1. ScCu₂Al₃ (No. 191): hybrid DFT (HSE06) N(E) within ~0.2 eV of EF 0.232 states/eV per atom
2. Mg6IrRh2 (P-3m1): hybrid DFT (HSE06) N(E) within ~0.2 eV of EF 0.259 states/eV per atom
3. Zr4WCr (P4/mmm), on the lattice of Ta4WCr: hybrid DFT (HSE06) N(E) within ~0.2 eV of EF 0.900 states/eV per atom, DOS spin polarization near EF 0.93 %, maximum site-projected spin moment 2.409 μ_B
4. Ti3S2Se4 (P3m1): DFT (LDA) N(E) within ~0.2 eV of EF 0.291 states/eV per atom